Calculations on AgTaN2 (space group I-42d, no. 122) with PBEsol (remark: doubtful) yield a transverse sound velocity v_t of the polycrystalline aggregate of 1.418 km/s and a Debye temperature from elastic wave velocities of 197.1 K.